{"formula": "V2Mo3", "sg": "R-3m", "xc": "LDA", "average DOS within approximately ±0.2 eV of the Fermi level [states/eV per atom]": 0.603}
{"formula": "MoWP2Sb2", "sg": "Cm", "case": "+2.4% equibiaxial strain in (001)", "xc": "PBEsol", "average DOS within approximately ±0.2 eV of the Fermi level [states/eV per atom]": 0.255, "strain energy per atom [meV per atom]": 17.15, "average of the two in-plane principal stresses (tension taken as positive) [GPa]": 6.409}